Simulation summary

Q: What does r2SCAN+DMFT at 600 K with a fixed double counting, paramagnetic give for tetragonal Mn2Fe [No. 139] (double counting: fixed, kelvin: 600)?
A: The paramagnet's gap by DMFT is 0.0 eV and the largest instantaneous local moment along one axis by DMFT is 2.98 μB.

Q: What does r2SCAN+rVV10 give for tetragonal PrCoB [No. 129] (remark: 4f moments left out; the magnetic order is undecided)?
A: The net moment is 0.10 μB per atom.

Q: What does the RPA on formation and cohesion (on r2SCAN's orbitals) give for hexagonal BaAg2Al3 [No. 191]?
A: The cohesive energy by the RPA is 3.09 eV per atom and the formation energy by the RPA is -0.27 eV per atom.

Q: What does r²SCAN give for tetragonal YCo2Ge2 [No. 139]?
A: The shear modulus is 74 GPa and the Young's modulus is 184 GPa.

Task: estimate the G0W0 with spin-orbit coupling result for double perovskite Ba2YSbO6.
Answer: theoretical band gap 6.34 eV

Task: estimate the r²SCAN result for a spinel nickel orthogermanate(100) slab.
Answer: surface energy 1.60 J/m²

Task: estimate the r²SCAN result for monoclinic CaSeO3 (calcium selenite) [No. 14].
Answer: net moment 0.00 μB per atom

Q: What does HSE give for cubic spinel cobalt ferrite?
A: The net moment is 1.00 μB per atom.
Experiment gives CoFe2O4 (Fd-3m) a saturation moment per atom of 0.529 μB (inverse spinel, extrapolated to 0 K).

Q: What does HSE give for cubic Ga4GeS4 [No. 205]?
A: The theoretical band gap is 2.87 eV.

Task: estimate the r2SCAN+rVV10 result for a chalcopyrite cadmium germanium diarsenide(102) slab [No. 122].
Answer: surface energy 0.72 J/m²

Q: What does G₀W₀@r2SCAN give for CaGe(BO3)2 [R-3] (start: r²SCAN)?
A: The least direct gap by G0W0 from r2SCAN is 8.11 eV and the excess of the least direct gap over the band gap by G0W0 from r2SCAN is 0.23 eV.

Q: What does r²SCAN give for rhombohedral TbFeCl [No. 166] (remark: 4f levels left out)?
A: The theoretical band gap is 0.00 eV.

Task: estimate the r2SCAN+rVV10 result for monoclinic HgCdSeS [No. 9].
Answer: bulk modulus 58 GPa

Q: What does r²SCAN give for cubic Ni7Si [No. 225]?
A: The largest atomic moment is 0.87 μB, the magnetisation is 0.51 T, the size of the spin polarisation at Fermi level is 64 % and the lead of parallel spins over the best other order is 32 meV per magnetic atom.

Task: estimate the r²SCAN result for BaCaGe [Pnma].
Answer: volume 33.3 Å³ per atom

Q: What does r²SCAN give for a tetragonal BaMn2Ge2(103) slab [No. 139]?
A: The surface energy is 0.78 J/m².